DFT results

r²SCAN gives Ba3PtO4 (space group Pmm2, no. 25) a B_0 of 93 GPa.

r²SCAN gives GeIrSe (space group P21/c) a B_0 of 145 GPa.

r²SCAN gives LiYb6Cu22 (space group Fm-3m, no. 225) a B_0 of 80 GPa.

r2SCAN+rVV10 gives Ba5Bi2O2 (space group P4/mmm, no. 123) a B_0 of 40 GPa.

r²SCAN gives La3Pd3O11 (space group Pn-3, no. 201) a B_0 of 154 GPa.

GGA-PBEsol gives YPd2Ga (space group P6_3/mmc, no. 194) a B_0 of 120 GPa.

r²SCAN gives W2B3 (space group P-3m1) a B_0 of 313 GPa.

r²SCAN gives ditungsten trinitride (space group Cm, no. 8) a B_0 of 287 GPa.

r²SCAN predicts that Sc4WC4Te (space group R-3m) has a B_0 of 148 GPa.

r2SCAN+rVV10 predicts that Rb3Ga6Ge7As4 (space group F-43m) has a B_0 of 52 GPa.

r²SCAN gives Dy5Lu3Mg2Ir2 (space group F-43m, no. 216) a B_0 of 62 GPa.

r²SCAN gives Cs2PbHf2O6 (space group I4/mmm) a B_0 of 60 GPa.

r²SCAN gives Hf17Ge18 (space group P2_1, no. 4) a B_0 of 131 GPa.

r²SCAN predicts that Cu10MnPd(PO4)4 (space group P1, no. 1) has a B_0 of 71 GPa.

r²SCAN predicts that W4B3 (space group C2/m, no. 12) has a B_0 of 331 GPa.

r²SCAN gives Hf2N2Po (space group P4_2/nmc, no. 137) a B_0 of 119 GPa.